Crystal & Symmetry & System & Theory & Remark & Result \\
\hline
Co3Fe & Pm-3m & - & GGA-PBE & - & density of states N(E) averaged over approximately E$_{F}$ ± 0.2 eV 1.027 states/eV per atom; average Fermi velocity 3.386 10⁵ m/s; spin polarisation near the Fermi level -65.19 %; Voigt–Reuss–Hill shear modulus 86.32 GPa; Young's modulus (Voigt–Reuss–Hill average) 226.7 GPa; elastic stiffness constant C$_{11}$ 265.0 GPa \\
ordered Cd$_{0.5}$Zn$_{0.5}$O & P$\bar{6}$m2 & - & GGA-PBE & - & density of states N(E) averaged over approximately E$_{F}$ ± 0.2 eV 0.020 states/eV per atom \\
GaSbSe$_{3}$ & - & free-standing 2D crystal, constrained to the InSbSe$_{3}$ lattice & AM05 & - & density of states N(E) averaged over approximately E$_{F}$ ± 0.2 eV 0.300 states/eV per atom \\
AgAuIn$_{2}$Sn$_{2}$ & P$\bar{6}$m2 & - & GGA-PBE & doubtful & density of states N(E) averaged over approximately E$_{F}$ ± 0.2 eV 0.370 states/eV per atom \\
S$_{4}$TaW & P$\bar{6}$m2 & biaxially strained by +2% in the (0001) plane & GGA-PBE & - & density of states N(E) averaged over approximately E$_{F}$ ± 0.2 eV 0.399 states/eV per atom \\
NbO$_{4}$Ti & P$\bar{4}$m2 & under an applied pressure of 1.5 GPa & GGA-PBEsol & - & density of states N(E) averaged over approximately E$_{F}$ ± 0.2 eV 0.705 states/eV per atom; spin polarisation near the Fermi level 84.25 %; largest local magnetic moment (spin contribution) 0.352 Bohr magnetons \\
NiTa$_{2}$ & Fm$\bar{3}$m & -0.8% axial strain in the [001] direction & GGA-PBEsol & - & density of states N(E) averaged over approximately E$_{F}$ ± 0.2 eV 1.210 states/eV per atom; E$_{strained}$ − E$_{unstrained}$ 0.491 meV/atom; tension-positive uniaxial stress -1.243 GPa \\
ClNNi$_{2}$ & P3m1 & - & GGA-PBE & - & density of states N(E) averaged over approximately E$_{F}$ ± 0.2 eV 0.769 states/eV per atom; average Fermi velocity 2.528 10⁵ m/s \\
ordered Ba$_{0.5}$Ca$_{0.5}$CuSe$_{2}$ & P4/mmm & constrained to the SrCaCu$_{2}$Se$_{4}$ lattice & GGA-PBEsol & - & density of states N(E) averaged over approximately E$_{F}$ ± 0.2 eV 0.333 states/eV per atom \\
copper indium oxide (CuInO$_{2}$) & R3m & under an applied pressure of 1.5 GPa & GGA-PBE & - & density of states N(E) averaged over approximately E$_{F}$ ± 0.2 eV 0.390 states/eV per atom; average Fermi velocity 1.863 10⁵ m/s \\
Cu$_{4}$S$_{3}$Tl & P4/mmm & - & GGA-PBE & - & density of states N(E) averaged over approximately E$_{F}$ ± 0.2 eV 0.488 states/eV per atom \\
bcc tantalum & - & - & PW91 & - & density of states N(E) averaged over approximately E$_{F}$ ± 0.2 eV 1.363 states/eV per atom; average Fermi velocity 5.852 10⁵ m/s \\
beta-indium(III) selenide & R$\bar{3}$m & biaxially strained by -1.5% in the (0001) plane & optB88-vdW & doubtful & density of states N(E) averaged over approximately E$_{F}$ ± 0.2 eV 0.102 states/eV per atom \\
CuZr & Cm & biaxially strained by +3% in the (010) plane & r²SCAN & - & density of states N(E) averaged over approximately E$_{F}$ ± 0.2 eV 0.939 states/eV per atom \\
Co$_{3}$Cu$_{3}$Ni$_{4}$ & P3m1 & biaxially strained by +1% in the (0001) plane & GGA-PBEsol & - & density of states N(E) averaged over approximately E$_{F}$ ± 0.2 eV 0.940 states/eV per atom; spin polarisation near the Fermi level -56.22 %; largest local magnetic moment (spin contribution) 1.771 Bohr magnetons; E$_{strained}$ − E$_{unstrained}$ 2.801 meV/atom; average in-plane normal stress (+ tensile, − compressive) 4.151 GPa \\
gallium-II & I$\bar{4}$3d & +1.5% axial strain in the [110] direction & GGA-PBE & - & density of states N(E) averaged over approximately E$_{F}$ ± 0.2 eV 0.430 states/eV per atom; tension-positive uniaxial stress 0.527 GPa \\